Calculated properties

Formula; Method; Remark; Result
hexagonal CaP(10-10)/sulvanite-type Cu3VSe4(110) stack; r²SCAN+rVV10; -; "work of separation 1.52 J/m2; shortest film–substrate distance 2.19 Å; interface dipole (ID) -1.84 eV"
pyrochlore La2Zr2O7(110)/monoclinic SrBi2O4(100) stack; r²SCAN+rVV10; -; "work of separation 0.500 J/m2; shortest film–substrate distance 2.26 Å; interface dipole (ID) 0.641 eV"
hexagonal Ti2InN(0001)/MAX-phase Ti2AlN(0001) stack, fit 2; r²SCAN+rVV10; -; "work of separation 5.33 J/m2; shortest film–substrate distance 2.95 Å; Φ(Ti2InN) − Φ(Ti2AlN) -0.0832 eV"
Fm-3m Ag(110) on P213 ZrOS(110); r²SCAN+rVV10; this method failed a lab check: work of separation; work of separation 0.967 J/m2
tetragonal Cs2HgO2(001)/cubic ScN(100) stack; r²SCAN+rVV10; -; "work of separation 0.379 J/m2; shortest film–substrate distance 2.43 Å; interface dipole (ID) -3.27 eV"
tetragonal MoO2(101)/fcc Pt(111) stack; r²SCAN+rVV10; -; "work of separation 2.64 J/m2; shortest film–substrate distance 2.22 Å"
hexagonal MnTe(11-20)/cubic BeS(100) stack; r²SCAN+rVV10; -; "work of separation 1.12 J/m2; shortest film–substrate distance 2.51 Å; interface dipole (ID) -0.428 eV"
trigonal PtS2(0001)/scheelite-type ZrGeO4(112) stack; r²SCAN+rVV10; -; "work of separation 0.512 J/m2; shortest film–substrate distance 2.76 Å; interface dipole (ID) -0.487 eV"
β-W(110)/cubic MgTe2(110) stack, fit 2; r²SCAN+rVV10; this method failed a lab check: work of separation; work of separation 2.81 J/m2
cubic Si(110)/β-K2SO4(100) stack, fit 3; r²SCAN+rVV10; -; "work of separation 0.394 J/m2; shortest film–substrate distance 1.79 Å; interface dipole (ID) 2.06 eV"
orthorhombic CaTiO3(010)/α-CdP2(110) stack, fit 3; r²SCAN+rVV10; -; "work of separation 0.725 J/m2; shortest film–substrate distance 2.33 Å; interface dipole (ID) -0.0463 eV"
InTaO4(010) covered by Ag(111); r²SCAN+rVV10; this method failed a lab check: a work of adhesion's change between two substrates; "work of separation 1.01 J/m2; adhesion work (no more than twice the surface energy of the metal) 1.01 J/m2; equilibrium contact angle 100 degrees"
C49 ZrSi2(021)/tetragonal TlInTe2(100) stack; r²SCAN+rVV10; this method failed a lab check: work of separation; work of separation 0.692 J/m2
orthorhombic GdAlO3(100)/cubic BaSnO3(110) stack; r²SCAN+rVV10; -; "work of separation 2.02 J/m2; shortest film–substrate distance 1.84 Å; interface dipole (ID) 0.578 eV"
orthorhombic Sb2S3(100)/orthorhombic ZrGeTe4(010) stack; r²SCAN+rVV10; -; "work of separation 0.370 J/m2; shortest film–substrate distance 3.51 Å; interface dipole (ID) 0.189 eV"
cubic LaAlO3(110)/half-Heusler TaRuSb(110) stack; r²SCAN+rVV10; -; "work of separation 1.77 J/m2; shortest film–substrate distance 1.90 Å; interface dipole (ID) -0.663 eV"